Computed values

LiZrIrSn (space group F-43m) | PBEsol | m_e*: 0.53 m_0